Ti2Ru3Ni2Al3 in C2/m by DFT-PBEsol -> lowest q = 0 optical phonon frequency ν_opt (minus sign if imaginary) 135.8 cm⁻¹
triclinic MoV₂TaO₆ in P1, No. 1, substitutional nitrogen on the oxygen site (N_O) (site 2 of 2), 1/18 substitution by DFT-PBEsol (remark: doubtful) -> cell spin magnetic moment 8 Bohr magnetons, largest atomic spin magnetic moment 1.512 Bohr magnetons
D0c AlPt₃, substitutional palladium on the aluminum site (Pd_Al), 1/8 substitution by TM -> mean density of states in a window of roughly ±0.4 eV centred on EF 0.749 states/eV per atom
orthorhombic GaFrP in Immm, No. 71, (100) surface plane, film thickness 7.7 Å by r2SCAN+SOC -> computed bandgap 0.28 eV
rhombohedral Fe₆MgGe₄ in R3̄m, No. 166 by DFT-r2SCAN (remark: doubtful) -> cell volume per atom 13.7 A^3/atom
hexagonal In₂Pd₃La in P6₃/mmc, No. 194 by r2SCAN+SOC (remark: doubtful: it includes the strain energy of another functional's geometry) -> E_f -0.76 eV/atom
orthorhombic MoTa₃S₆Se₂ in Imm2, No. 44, substitutional niobium on the tantalum site (Nb_Ta) (next to 4 S and 2 Se), 1/6 substitution by r2SCAN+D3(BJ) -> mean density of states in a window of roughly ±0.4 eV centred on EF 0.506 states/eV per atom
InAl4PAs4 in Cm, (010) surface, 8.1 Å film by optB86b-vdW (remark: doubtful: it includes the strain energy of another functional's geometry) -> E_surf 0.86 J m-2